Simulation summary

Sc2Pt2InGa3 (Cm) by DFT-r2SCAN => bare intraband plasma frequency ħω_p 4.09 eV, minimum unscreened plasma energy over polarizations 3.42 eV, first (lowest) plasmon energy 14.09 eV, solar absorptance αs (opaque) 44 %, fraction of daylight transmitted by a 10-nm-thick film 24 %, hyperbolic window width 0.00 eV
V5Si (Cmmm) by DFT-r2SCAN => average net Bader charge per V atom 0.27 e, average net Bader charge per Si atom -1.35 e
TiMnRuGe (I-4m2) by DFT-r2SCAN (remark: metallic, and in good metals electrons carry most of the heat) => B/G 2.76, longitudinal acoustic velocity 5.54 km/s, vt 2.74 km/s, average speed of sound 3.07 km/s, Debye temperature 379 K, minimum lattice thermal conductivity κ_min 1.1 W m⁻¹ K⁻¹
Sr6PdP (C2/m) by r2SCAN+rVV10 => hydrostatic bulk modulus 16.6 GPa
NaSeBr4 (P-1) by r2SCAN+rVV10 => V/N 30 Å³/atom
SrAl4O7 (strontium dialuminate) (C2/c) by DFT-r2SCAN => energy separation between the two highest valence bands 0.67 eV
AuBi (Cmcm) by DFT-r2SCAN => density of states at the Fermi level with spin-orbit coupling 0.44 per eV per atom
SrAg2F8 (I422) by GW (G0W0@r2SCAN) => calculated band-gap energy 5.5 eV
Fe3Al2Si (P-3m1) by DFT-r2SCAN => NN Fe–Si separation 2.41 Å, NN Fe–Al separation 2.42 Å
CsGdTeSe (P63mc) by r2SCAN+rVV10 => E above hull 13 meV atom⁻¹, cohesive energy 4.39 eV per atom, density 5.76 g/cm^3, heat of formation with spin-orbit effects included -1.815 eV per atom
NiRhO4 (Cmmm) by r2SCAN+U => volume-specific absorption cross-section σ_abs/V of a small sphere in H₂O (400–700 nm) 26 μm²/μm³, volume-specific absorption cross-section σ_abs/V of a small sphere in H₂O (700–1350 nm) 8.0 μm²/μm³
AgIrF5 (C2/c) by DFT-r2SCAN => Ag 4d orbital occupancy per atom 9.9, occupied Ag 4d band center relative to the valence band maximum -1.24 eV, Ir 5d orbital occupancy per atom 6.5, occupied Ir 5d band center relative to the valence band maximum -3.43 eV, F 2p orbital occupancy per atom 5.5, occupied F 2p band center relative to the valence band maximum -5.02 eV
Mg4HfPd15 (P4/mmm) by DFT-r2SCAN => interband part of Im ε(ω) at a photon energy of 3 eV 11, interband part of Im ε(ω) at a photon energy of 5 eV 5.8
RbNaOsCl6 (C2) by r2SCAN+rVV10 => mh* along a 3.1 m₀
CsCrP2Se4S3 (C2) by r2SCAN+rVV10 => splitting between the top valence band and the next same-spin band 0.10 eV
FeNiGa (P3m1) by DFT-r2SCAN => shear elastic modulus 72.6 GPa, Young modulus 191 GPa, ν 0.31, density 8.58 g/cm^3, hydrostatic bulk modulus 170 GPa, universal elastic anisotropy index 2.1
Nb3O7Cl (Pnma) by DFT-r2SCAN => formation energy from the elements -2.8 eV per atom
FeRh3 (P63/mmc) by DFT-r2SCAN => normalized volume derivative of the magnetic moment, (V/M)(dM/dV) 0.76, hydrostatic bulk modulus 242 GPa
C14H14Cl2N4Zn (P21) by r2SCAN+rVV10 => average net Bader charge per Zn atom 1.21 e, average net Bader charge per C atom 0.16 e, average net Bader charge per N atom -0.84 e, average net Bader charge per H atom 0.09 e, average net Bader charge per Cl atom -0.70 e
Cs2Rb2OCl2 (I4/mmm) by r2SCAN+rVV10 => V/N 35 Å³/atom
Cu5SnP (P4/mmm) by DFT-r2SCAN => V/N 14 Å³/atom
C12H11N3O2 (P-1) by r2SCAN+rVV10 => 45 component of the elastic stiffness tensor in Voigt notation -3.1 GPa, 46 component of the elastic stiffness tensor in Voigt notation -0.9 GPa, 56 component of the elastic stiffness tensor in Voigt notation -2.2 GPa
CaMnCoP2 (I-4m2) by DFT-r2SCAN => volume-specific absorption cross-section σ_abs/V of a small sphere in H₂O (400–700 nm) 18 μm²/μm³, volume-specific absorption cross-section σ_abs/V of a small sphere in H₂O (700–1350 nm) 6.9 μm²/μm³
Sc2Rh2Ga (Immm) by DFT-r2SCAN => color coordinate L* 73, CIELAB a* 4, b* coordinate in CIELAB colour space -2, CIELAB chroma C* 5
LiInThCl6 (P-31c) by r2SCAN+rVV10 shifted to the HSE06 gap => E_onset (direct absorption, α = 1/μm) 4.66 eV, calculated absorption onset energy minus bandgap 0.36 eV, E_onset (direct absorption, α = 10/μm) 4.85 eV, α_direct at λ = 589 nm 0.00 per μm, ideal solar cell efficiency for a 0.5 μm thick absorber with direct absorption only 0.0 %
NiMnO2F2 (P2/c) by r2SCAN+U => Ni 3d orbital occupancy per atom 8.1, occupied Ni 3d band center relative to the valence band maximum -2.69 eV, Mn 3d orbital occupancy per atom 4.8, occupied Mn 3d band center relative to the valence band maximum -3.87 eV, O 2p orbital occupancy per atom 4.9, occupied O 2p band center relative to the valence band maximum -2.83 eV
YTi2Zn9 (R-3m) by DFT-r2SCAN => ρλ along the worst axis 20.5 ×10⁻¹⁶ Ω m², degree of transport spin polarisation -18 %
Fe4Pd15Sb (P4/mmm), Sb-121 Mossbauer data by DFT-r2SCAN => isomeric shift of Sb referred to InSb 0.62 mm/s, eQV_zz(Sb) -1.28 mm/s, EFG tensor eigenvalue Vzz for Sb 2.92 ×10²¹ V/m², ηQ(Sb) 0.00
YScCuGa (F-43m) by DFT-r2SCAN => interband part of Im ε(ω) at a photon energy of 0.5 eV 51, interband part of Im ε(ω) at a photon energy of 0.75 eV 42, interband part of Im ε(ω) at a photon energy of 1 eV 17, interband part of Im ε(ω) at a photon energy of 1.25 eV 16, interband part of Im ε(ω) at a photon energy of 1.5 eV 21, interband part of Im ε(ω) at a photon energy of 2 eV 15
YMg4Rh (Pmma) by DFT-r2SCAN => formation energy from the elements -0.3 eV per atom
C21H16N2O (Cc) by r2SCAN+rVV10 => b-axis hole effective mass 1.0 m₀, hole eff. mass (c direction) 39 m₀
NbNi4Pt (F-43m) by DFT-r2SCAN => shear elastic modulus 122 GPa, Young modulus 315 GPa, ν 0.29, density 11.9 g/cm^3, hydrostatic bulk modulus 249 GPa, universal elastic anisotropy index 0.02